At the PBEsol level, the band of the twist of SiH2 bonded to two Si (mixed with the rock of SiH3 bonded to Si; one mode per cell) at the reacting site after the step Si2H6(g) → Si2H5* + H* (at two neighbouring top atoms (bare Si and bare Si)) on Si(111) covered with hydrogen except at the reacting site (1.2 nm² supercell) (remark: not checked against measurements; the product may have lower forms) shows an IR intensity per cell with the field normal to the surface of 1.8 km/mol.
According to PBEsol, the band of the symmetric C-H stretch of CH3 bonded to N (2 modes per cell) at the reacting site before the step (O)2Hf(NEtMe)2* + H2O → (O)2Hf(NEtMe)(OH)* + HNEtMe (earlier: Hf(NEtMe)4 binds at O-H and loses NEtMe as HNEtMe, then the grafted group loses NEtMe as HNEtMe to another O-H) on amorphous SiO2 with 4.1 OH per nm² (1.5 nm² cell) (remark: not checked against measurements; one small patch, and a learned potential made the glass) has an IR intensity per cell with the field normal to the surface of 130 km/mol.
At the PBEsol level, the band of the antisymmetric Si-N stretch of NH bonded to two Si (2 modes per cell) at the reacting site before the step N-H* + MoCl5 → N-MoCl4* + HCl on β-Si3N4(0001) (NH2: 6.0 nm⁻², NH: 6.0 nm⁻²) (1.5 nm² supercell) (remark: not checked against measurements; less sure, as it couples to atoms that were held) shows an IR intensity per cell with the field normal to the surface of 6.0 km/mol.
At the r2SCAN+rVV10 level, the band of the rock of CH3 bonded to O (4 modes per cell) at the reacting site after the step O-H* + SiPh(OMe)3 → O-SiPh(OMe)2* + MeOH on hydroxylated α-Al2O3(0001), with 15.3 bridging OH per nm² (1.4 nm² cell) (remark: not checked against measurements; the product may have lower forms) shows an IR intensity per cell with the field normal to the surface of 11 km/mol.
According to PBEsol, the band of the symmetric W-Cl stretch of Cl bonded to Ir and W (one mode per cell) at the reacting site after the step WCl5 → WCl4* + Cl* on Ir(111) (clean) (1.0 nm² supercell) (remark: not checked against measurements; the product may have lower forms) has an IR intensity per cell with the field normal to the surface of 0.5 km/mol.
According to PBEsol, the band of the symmetric Mo-F stretch of F bonded to three Mo (one mode per cell) at the reacting site after the step WF6 → WF5* + F* on Mo(110) (clean) (1.1 nm² supercell) (remark: not checked against measurements; the product may have lower forms) has an IR intensity per cell with the field normal to the surface of 1.8 km/mol.
According to rev-vdW-DF2, the band of the skeletal bend at C bonded to Co, O and three Ru (one mode per cell) at the reacting site after the step CoCp(CO)2 → Co(C5H5)(CO)* + CO* on bare Ru(0001) (1.0 nm² cell) (remark: not checked against measurements; the product may have lower forms) has an IR intensity per cell with the field normal to the surface of 0.0 km/mol.
According to PBEsol, the band of the S-H stretch of hydrogen-bonded SH2 bonded to Zn (one mode per cell) at the reacting site before the step S-H* + SiMe3(NMe2) → S-SiMe3* + HNMe2 on H2S-covered zinc-blende ZnS(110) (one molecule per topmost Zn, degree of dissociation into SH and H equal to 1/3) (1.2 nm² supercell) (remark: not checked against measurements; rough, from few k-points) has a per-cell infrared absorption intensity summed over x and y in the surface plane of 1900 km/mol.
According to r2SCAN+rVV10, the band of the antisymmetric N-H stretch of weakly hydrogen-bonded NH2 bonded to Ga (one mode per cell) at the reacting site after the step N-H* + HfCl4 → N-HfCl3* + HCl on GaN(10-10) slab with a single H adsorbed on every top-layer N and a single NH2 on every top-layer Ga (1.0 nm² supercell) (remark: not checked against measurements; the product may have lower forms) has an IR intensity per cell with the field normal to the surface of 0.0 km/mol.
At the rev-vdW-DF2 level, the band of the symmetric Rh-Ti stretch of Ti bonded to two Cl and four Rh (mixed with the symmetric Ti-Cl stretch of Cl bonded to Rh and Ti; one mode per cell) at the reacting site after the step TiCl3* → TiCl2* + Cl* (earlier: TiCl4 dissociates at its bond to Cl) on Rh(111) (clean) (1.0 nm² supercell) (remark: not checked against measurements; the product may have lower forms) shows an IR intensity per cell with the field normal to the surface of 11 km/mol.
At the PBEsol level, the band of the antisymmetric Hf-O stretch of O bonded to three Hf (the 2nd highest in wavenumber of 3 such; one mode per cell) at the reacting site after the step O-H* + O-HfCl3* → (O)2HfCl2* + HCl (earlier: HfCl4 binds at O-H and loses Cl as HCl; one surface proton had also moved) on OH-terminated monoclinic HfO2(001) (7.6 bridging OH nm⁻²) (1.1 nm² supercell) (remark: not checked against measurements; the product may have lower forms) shows an IR intensity per cell with the field normal to the surface of 1.3 km/mol.
According to PBEsol, the band of the Ge-O stretch of OH bonded to Ge (2 modes per cell) at the reacting site after the step O-H* + Hf(NEtMe)4 → O-Hf(NEtMe)3* + HNEtMe on OH/H-terminated Ge(100)-(2×1) (one of each per dimer, all OH on the same side of the dimer row) (1.3 nm² supercell) (remark: not checked against measurements; the product may have lower forms) has an IR intensity per cell with the field normal to the surface of 22 km/mol.